Computed values

compound & space group & case & method & result \\
\hline
SrGa2Al & Pnma & (001) surface, 17.2 Å film & r2SCAN & mean distance to the nearest neighbour 2.740 Å; distance between the film's outermost nuclei 15.28 Å; shortest distance between two atoms 2.536 Å \\
ScPdSn intermetallic & P$\bar{6}$2m & - & PBEsol & energy of formation -0.90 eV/atom \\
Ti$_3$Fe$_4$Ga intermetallic & P4/mmm & - & MACE-MPA-0 (machine-learned potential) & bulk modulus 169 GPa \\
Li$_2$Os$_2$PbSnV$_2$ & P$\bar{4}$m2 & - & SOGGA & volume 14.8 Å³/atom \\